Calculated properties

| Crystal | Space group | Case | Method | Remark | Result |
|---|---|---|---|---|---|
| rhombohedral Ag2RuBr6 | R-3, No. 148 | two-dimensional (2D) nanosheet, 1 layer | rVV10+SOC | - | electron work function 6.13 eV |
| tetragonal CaCo2SiP | I4mm, No. 107 | neutral silicon vacancy (V(Si)), 25-atom cell | DFT-r2SCAN | - | DOS within ~0.4 eV of E_F 0.519 states/eV per atom |
| hexagonal LaPt4Ni | P6/mmm, No. 191 | - | DFT-PBEsol | - | theoretical band gap 0.00 eV |
| Zn3V2O8 | Cmce | Fe substituting for V, 1 in 4 | mBEEF | doubtful: it includes the strain energy of another functional's geometry | substitutional energy 5.78 eV |
| tetragonal CrNbCN | P4/mmm, No. 123 | phosphorus dopant on a nitrogen site (P(N)), 1 in 8 | BEEF-vdW | - | DOS within ~0.4 eV of E_F 0.410 states/eV per atom; net spin magnetic moment per cell 0.000 Bohr magnetons; largest local magnetic moment (spin contribution) 2.537 Bohr magnetons |
| TiV2Si6 | C222 | (001) surface, 6.4 Å film | DFT-r2SCAN | - | mean NN distance 2.505 Å; geometric slab thickness excluding atomic radii 4.359 Å; minimum distance between any two atoms 2.472 Å |
| tetragonal Mn3Pd12Sb | P4/mmm, No. 123 | neutral palladium vacancy (V(Pd)) (site 1 of 5), 32-atom cell | DFT-PBEsol | - | DOS within ~0.4 eV of E_F 0.816 states/eV per atom; degree of spin polarisation around E_F 12.69 %; net spin magnetic moment per cell 26.97 Bohr magnetons; largest local magnetic moment (spin contribution) 3.994 Bohr magnetons |
| triclinic Sr4Ca2Pt3Li3 | P1, No. 1 | - | PET-OMat-S (machine-learned potential) | - | shear sound speed (polycrystalline) 1.616 km/s; Debye temperature from elastic constants 169.7 K |